First-principles data

[BEEF-vdW] Ca-La-Ga compound CaLa2Ga3 (P4/mmm): heat of formation = -0.5 eV/atom
[PET-OMat-S (machine-learned potential)] Sc-Hf-Cu compound ScHfCu2 (I4/mmm): heat of formation = -0.2 eV/atom
[HSE06+D3] TeS2 (tellurium disulfide) (C2): volume per atom = 30 Å3/atom
[HSE06] sodium lead zinc fluoride (Na2PbZnF6) (Fm-3m): calculated minimum direct band gap = 5.356 eV
[B1WC] Sr2CN2F2 (P-3m1): calculated band gap Eg = 5.1 eV
[HSE06] thallium tin zinc telluride (Tl2SnZn2Te4) (C2/m): calculated minimum direct band gap = 1.297 eV
[rev-vdW-DF2] Zr-Ni-Cu-Al compound ZrNiCuAl (F-43m): bulk modulus K = 146 GPa
[HSE06+D3(BJ)] orthorhombic copper metagermanate (Pmma), +1% equibiaxial strain in (001), other strain components zero (remark: not the ground state): largest on-site spin moment = 0.777 μB, strain energy = 1.611 meV atom⁻¹, average in-plane normal stress (+ tensile, − compressive) = 2.136 GPa